DFT results

r2SCAN meta-GGA run on junitoite (CaZn2Si2O7·H2O), neutral hydrogen vacancy defect, H-rich finished: formation energy = 3.15 eV